First-principles data

LDA predicts that Zr3CN2 (P-3m1) has a DOS within ~0.2 eV of E_F of 0.300 states/eV per atom.

LDA gives the (001) face of TiGeSi (C2/c) (slab thickness = 10.8 Å) a DOS within ~0.2 eV of E_F of 0.651 states/eV per atom.

GGA-PBEsol predicts that BaCa (Pm-3m) has a DOS within ~0.2 eV of E_F of 1.681 states/eV per atom and a ⟨v_F⟩ of 2.491 10⁵ m/s.

GGA-PBE predicts that the (010) surface of Ni2GeSi (Pmn21) (5.4 Å film) has a DOS within ~0.2 eV of E_F of 0.807 states/eV per atom.

GGA-PBE predicts that the (100) face of Ni5Pt (Cmmm) (slab thickness = 5.4 Å) has a DOS within ~0.2 eV of E_F of 1.674 states/eV per atom, a near-E_F spin polarization of -67.27 % and a largest single-site spin moment (m_max) of 0.802 Bohr magnetons.

r²SCAN predicts that the (110) face of RuOsB4 (Pmm2) (slab thickness = 12.2 Å) has a DOS within ~0.2 eV of E_F of 0.287 states/eV per atom.

GGA-PBE predicts that the (101) face of NiCoSi4 (P4/mmm) (slab thickness = 12.4 Å) has a DOS within ~0.2 eV of E_F of 0.273 states/eV per atom.

GGA-PBE predicts that Zn (Fm-3m) has a DOS within ~0.2 eV of E_F of 0.314 states/eV per atom.

PBE+D3(BJ) predicts that SnCuO2 (P4mm) has a DOS within ~0.2 eV of E_F of 0.380 states/eV per atom and a ⟨v_F⟩ of 3.594 10⁵ m/s.

GGA-PBEsol predicts that Pd2EuSi2 (I4/mmm) (remark: doubtful) has a DOS within ~0.2 eV of E_F of 1.159 states/eV per atom and a near-E_F spin polarization of 47.93 %.

GGA-PBEsol predicts that NbMoAs4 (C2/m) has a DOS within ~0.2 eV of E_F of 0.565 states/eV per atom.

GGA-PBE gives the (100) face of FeCo (Cmmm) (slab thickness = 5.6 Å) a DOS within ~0.2 eV of E_F of 1.078 states/eV per atom, a near-E_F spin polarization of -66.41 % and a largest single-site spin moment (m_max) of 3.059 Bohr magnetons.

GGA-PBEsol gives the (110) face of NiCoRuGe6 (Imm2) (slab thickness = 9.8 Å) a DOS within ~0.2 eV of E_F of 0.611 states/eV per atom.

GGA-PBEsol gives the (100) face of MoW (Cmmm) (slab thickness = 4.7 Å) a DOS within ~0.2 eV of E_F of 1.987 states/eV per atom.

GGA-PBEsol predicts that a (010)-oriented film of NbTa (parent-cubic {110} orientation, thickness of about 14 Å, with replacement of the outermost niobium by hafnium) has a DOS within ~0.2 eV of E_F of 1.426 states/eV per atom.

GGA-PBE predicts that the (001) face of MnSe (Fm-3m) (slab thickness = 13.1 Å) (remark: not the ground state) has a DOS within ~0.2 eV of E_F of 0.578 states/eV per atom, a near-E_F spin polarization of -0.18 % and a largest single-site spin moment (m_max) of 4.460 Bohr magnetons.

GGA-PBE predicts that the (100) face of Al2NiNb (I-4m2) (slab thickness = 3.8 Å) (remark: doubtful) has a DOS within ~0.2 eV of E_F of 0.641 states/eV per atom.

revPBE+D3(BJ) predicts that Ag (Fm-3m) (remark: doubtful) has a DOS within ~0.2 eV of E_F of 0.256 states/eV per atom.

GGA-PBEsol gives tetragonal LaC2 a DOS within ~0.2 eV of E_F of 0.331 states/eV per atom and a ⟨v_F⟩ of 7.471 10⁵ m/s.

GGA-PBEsol gives the (010) face of NiPtGeSi (Pmc21) (slab thickness = 5.9 Å) a DOS within ~0.2 eV of E_F of 0.615 states/eV per atom.

GGA-PBEsol predicts that the (11-20) face of In2PSb (R-3m) (slab thickness = 6.0 Å) has a DOS within ~0.2 eV of E_F of 0.672 states/eV per atom.

SCAN predicts that Ta2ZrC3 (P-3m1) has a DOS within ~0.2 eV of E_F of 0.272 states/eV per atom.

LDA predicts that the (010) face of NiPtSi2 (Pmc21) (slab thickness = 17.6 Å) has a DOS within ~0.2 eV of E_F of 0.417 states/eV per atom.

r²SCAN predicts that the (001) face of CuAl (Pmmn) (slab thickness = 15.5 Å) has a DOS within ~0.2 eV of E_F of 0.331 states/eV per atom.

GGA-PBE gives the (001) face of Ti3Hf2N5 (Immm) (slab thickness = 15.3 Å) a DOS within ~0.2 eV of E_F of 0.495 states/eV per atom.

r2SCAN+SOC gives the (100) face of Pb2SnCGe2 (I-4m2) (slab thickness = 6.2 Å) a DOS within ~0.2 eV of E_F of 0.290 states/eV per atom.

GGA-PBEsol gives Al2LaCeSi2 (Imm2) a DOS within ~0.2 eV of E_F of 1.353 states/eV per atom, a near-E_F spin polarization of 77.28 % and a largest single-site spin moment (m_max) of 0.768 Bohr magnetons.

GGA-PBEsol gives the (110) face of AlRu2Ta (P4/mmm) (slab thickness = 4.4 Å) a DOS within ~0.2 eV of E_F of 0.929 states/eV per atom.

vdW-DF gives the (10-10) surface of C14 YOs2 (P63/mmc) (13.6 Å film) a DOS within ~0.2 eV of E_F of 1.149 states/eV per atom.

PBE+D3(BJ) predicts that a sheet of W3ReS6Se2 (Cm) (2 layers) has a DOS within ~0.2 eV of E_F of 0.353 states/eV per atom.

GGA-PBE gives the (100) face of Al2NiTa (I-4m2) (slab thickness = 3.8 Å) (remark: doubtful) a DOS within ~0.2 eV of E_F of 0.539 states/eV per atom.

GGA-PBEsol gives a (001) film of Pd (about 10 Å thick) a DOS within ~0.2 eV of E_F of 2.043 states/eV per atom.